{"compound": "BiSnPS6", "space_group": "R3", "system": "(0001) in-plane biaxial strain of +1.5%", "method": "r2SCAN+D3(BJ)", "V/N [A^3/atom]": 22.1}
{"compound": "CsHgTlCl6", "space_group": "P312", "method": "BLYP", "elastic constant C33 [GPa]": 10.32, "elastic constant C44 [GPa]": 3.86, "Hill-averaged Poisson ratio": 0.355, "vL (polycrystal) [km s⁻¹]": 2.115, "transverse sound velocity vt of the polycrystalline aggregate [km s⁻¹]": 1.004, "θD^el [K]": 98.87}
{"compound": "Ni5Cu2", "space_group": "Immm", "method": "PET-OMat-S (machine-learned potential)", "frequency of the lowest Γ-point optical mode (negative values denote imaginary frequencies) [cm⁻¹]": 84.81}
{"compound": "RaSrSTe", "space_group": "R3m", "method": "DFT-PBEsol", "B0 [GPa]": 39}
{"compound": "Mn2IrCo2PdGa2", "space_group": "P-4m2", "system": "(001) in-plane biaxial strain of +1.2%", "method": "DFT-r2SCAN", "strain perpendicular to the (001) plane [%]": -1.391}
{"compound": "ordered Rb0.5Na0.5PbSb0.25As0.75", "space_group": "Cm", "system": "(001) in-plane biaxial strain of +1%", "method": "DFT-HSE06", "CBM effective mass [m_0]": 0.24}
{"compound": "GeP2O6F2", "space_group": "P-3", "method": "SevenNet-0+D3(BJ) (machine-learned potential)", "V/N [A^3/atom]": 12.7}
{"compound": "cadmium telluride", "space_group": "P6_3/mmc", "system": "at p = 4 GPa", "method": "AM05", "remark": "doubtful", "density of states within about 0.2 eV of the Fermi energy [states/eV per atom]": 0.304}
{"compound": "LaLi2Au3", "space_group": "P4/mmm", "method": "DFT-r2SCAN", "remark": "doubtful: the cell isn't fully relaxed", "density of states within about 0.2 eV of the Fermi energy [states/eV per atom]": 0.538}
{"compound": "Sc3AlTe6", "space_group": "R-3", "method": "DFT-r2SCAN", "V/N [A^3/atom]": 29.2}
{"compound": "C12H4N4S3", "space_group": "Pna2_1", "system": "at p = 4.5 GPa", "method": "DD-r2SCANH", "calculated min. direct gap [eV]": 2.101}
{"compound": "MnFeCd", "space_group": "Pnma", "method": "DFT-PBEsol", "net magnetization [Bohr magnetons per atom]": 1.85}
{"compound": "LuOH", "space_group": "R-3m", "method": "GAM", "E_f [eV atom⁻¹]": -1.86}
{"compound": "Ga2Sc3N5", "space_group": "C2/m", "system": "+1% biaxial strain in the (010) plane", "method": "DFT-PBEsol", "harmonic mean of the directional hole effective masses [m_0]": 0.465, "strain energy per atom [meV atom⁻¹]": 2.430, "⟨σ∥⟩ (tension positive) [GPa]": 3.910}
{"compound": "YAg2Si2", "space_group": "I4/mmm", "method": "DFT-HSE06", "V/N [A^3/atom]": 18.4}
{"compound": "Cs3TaSe4", "space_group": "I-42m", "method": "MN15-L", "remark": "doubtful", "CBM effective mass [m_0]": 0.88}
{"compound": "barium disilicide", "space_group": "P4_332", "system": "(001) in-plane biaxial strain of -1.2%", "method": "DFT-r2SCAN", "strain energy per atom [meV atom⁻¹]": 2.478, "⟨σ∥⟩ (tension positive) [GPa]": -1.263}
{"compound": "C8H18N4O6", "space_group": "P2_1/c", "method": "DD-PBE0", "calculated Eg [eV]": 7.54}
{"compound": "CsY5S8", "space_group": "C2/m", "system": "-3.6% biaxial strain in the (001) plane, other dimensions held", "method": "DFT-HSE06", "calculated min. direct gap [eV]": 3.047}
{"compound": "InSiTe3", "space_group": "P-31m", "system": "+4.5% [11-20]/[1-100] shear strain", "method": "HSE03", "calculated min. direct gap [eV]": 1.024, "median photon energy hν for optical transitions [eV]": 3.812}
{"compound": "BaSiV2O8", "space_group": "P-3m1", "method": "DFT-r2SCAN", "shear modulus (VRH average) [GPa]": 49.03, "Young's modulus (Voigt–Reuss–Hill average) [GPa]": 124.0, "elastic constant C11 [GPa]": 204.0, "elastic constant C12 [GPa]": 95.77, "elastic constant C13 [GPa]": 41.36}
{"compound": "Mn2Ge", "space_group": "P-62m", "method": "DFT-PBEsol", "density of states within about 0.2 eV of the Fermi energy [states/eV per atom]": 0.587, "spin polarisation in the vicinity of the Fermi level [%]": 3.36, "largest atomic spin magnetic moment [μ_B]": 2.956}
{"compound": "Hf3Co2Ir2Si5", "space_group": "Pmm2", "method": "DFT-r2SCAN", "density of states within about 0.4 eV of the Fermi energy [states/eV per atom]": 0.420}
{"compound": "KHSe", "space_group": "P2_1/m", "method": "RPA@r2SCAN", "remark": "doubtful: it includes the strain energy of another functional's geometry", "E_f [eV atom⁻¹]": -0.82, "experiment": "KHSe (R-3m): formation enthalpy -35.9 kcal/mol, or -0.519 eV/atom (298 K)"}
{"compound": "AgH2OCl", "space_group": "Pmma", "method": "MACE-MPA-0+D3(BJ) (machine-learned potential)", "shear modulus (VRH average) [GPa]": 4.26, "Young's modulus (Voigt–Reuss–Hill average) [GPa]": 12.29, "Hill-averaged Poisson ratio": 0.442, "vL (polycrystal) [km s⁻¹]": 3.272, "transverse sound velocity vt of the polycrystalline aggregate [km s⁻¹]": 1.053, "θD^el [K]": 148.3}
{"compound": "Sc4HfNi5", "space_group": "P4/mmm", "method": "DFT-r2SCAN", "density of states within about 0.2 eV of the Fermi energy [states/eV per atom]": 0.702}
{"compound": "Pb2NbIrO6", "space_group": "Fm-3m", "method": "HLE17", "calculated min. direct gap [eV]": 1.643}
{"compound": "Sr2ZnPSb", "space_group": "Cmc2_1", "system": "at p = 4 GPa", "method": "PET-MAD-S 1.6 (machine-learned potential)", "V/N [A^3/atom]": 26.2}
{"compound": "YHf3N4", "space_group": "P63/mmc", "method": "DFT-HSE06", "remark": "without LO-TO splitting", "highest phonon wavenumber at q = 0 (without LO–TO splitting) [cm⁻¹]": 541}
{"compound": "BiTeS", "space_group": "C2/m", "method": "rVV10", "remark": "doubtful: it includes the strain energy of another functional's geometry", "E_f [eV atom⁻¹]": -0.28}
{"compound": "Mg4PdPt2", "space_group": "R-3m", "method": "HISS", "remark": "without LO-TO splitting", "highest phonon wavenumber at q = 0 (without LO–TO splitting) [cm⁻¹]": 304}
{"compound": "VIr", "space_group": "P4/mmm", "system": "in the VCu lattice", "method": "PBEsol+SOC", "density of states within about 0.2 eV of the Fermi energy [states/eV per atom]": 1.182}